Calculated properties

r²SCAN molecular dynamics predicts that the recoil ejection of H3O from the surface of initially bare monoclinic HfO2(-111), then modified (added HBr: 10.7 per nm²) (kick along the outward normal to the group H3O as a whole, which has no covalent bonds to the surface and whose O lies 1.57 Å below the highest atom, 1.31 nm² cell at 0 K, one trajectory after a recoil of 6.125 eV) has a gain in potential energy (at 50.57 fs) of 2.27 eV, a gain in potential energy (at 58.52 fs) of 2.72 eV, a gain in potential energy (at 68.17 fs) of 3.12 eV and a gain in potential energy (at 76.78 fs) of 3.34 eV.

HSE06-D3(BJ)//r²SCAN+rVV10 predicts that the reaction O-InMe2* + H2Se → O-InMe(SeH)* + CH4 (co-reactant's ligand exchange; following O-H* + InMe3 → O-InMe2* + CH4; the grafted In is bonded to one O and one OH of the surface) on α-cristobalite SiO2(101) with 4.9 single silanols per nm² (1.63 nm² cell) has a calculated gap of the thin slab with its surface states (before the step) of 5.89 eV, a highest occupied level of the slab (before the step, relative to vacuum) of -7.14 eV, a lowest unoccupied level of the slab (before the step, relative to vacuum) of -1.25 eV, a calculated gap of the thin slab with its surface states (at the transition state) of 5.47 eV, a calculated gap of the thin slab with its surface states (after the step, with any gaseous product gone) of 5.41 eV and a highest occupied level of the slab (after the step, with any gaseous product gone, relative to vacuum) of -6.97 eV.